[DFT-HSE06] In2Ga4PAs5 in Cm, Pb_{In} center (next to 2 As and 2 P), sublattice concentration 1/6 (remark: doubtful: it includes the strain energy of another functional's geometry): energy of substitution = 1.78 eV